{"formula": "AlSc", "sg": "Pm-3m", "case": "free-standing 0.68 nm thick (111) film, 7 atomic layers, symmetric Al termination", "xc": "r2SCAN", "relaxed interlayer spacing d_1,2 (layers numbered from the top) [Å]": 0.751, "relaxed interlayer spacing d_2,3 (layers numbered from the top) [Å]": 0.944, "relaxed interlayer spacing d_3,4 (layers numbered from the top) [Å]": 1.104}
{"formula": "Al3Pd2", "sg": "P-3m1", "case": "free-standing 3.1 nm thick (0001) film, 30 atomic planes, both surfaces ending in Al 1.02 Å above the adjacent Pd plane as cut", "xc": "r2SCAN", "relaxed interlayer spacing d_1,2 (layers numbered from the top) [Å]": 0.869, "relaxed interlayer spacing d_2,3 (layers numbered from the top) [Å]": 0.734, "relaxed interlayer spacing d_3,4 (layers numbered from the top) [Å]": 0.967}
{"formula": "CoSi (cobalt monosilicide)", "sg": "P213", "case": "free-standing 1.1 nm thick (100) film, film of 20 atomic layers, two mixed Co/Si surfaces cut 0.87 Å above the underlying Co/Si layer, top surface covered with an ordered nitrogen adlayer of 5.2 atoms nm⁻²", "xc": "r2SCAN", "remark": "magnetic here, unlike the bulk, perhaps spuriously; the adsorbed layer is unstable against desorbing as molecules", "optimized spacing between atomic layers 1 and 2 counted from the top surface (negative since the layers have crossed) [Å]": -0.024, "relaxed interlayer spacing d_2,3 (layers numbered from the top) [Å]": 0.449, "relaxed interlayer spacing d_3,4 (layers numbered from the top) [Å]": 0.469}
{"formula": "Au (gold)", "sg": "Fm-3m", "case": "free-standing 5 nm thick (111) film, 21-atomic-layer-thick film", "xc": "r2SCAN", "relaxed interlayer spacing d_1,2 (layers numbered from the top) [Å]": 2.415, "relaxed interlayer spacing d_2,3 (layers numbered from the top) [Å]": 2.365, "relaxed interlayer spacing d_3,4 (layers numbered from the top) [Å]": 2.368}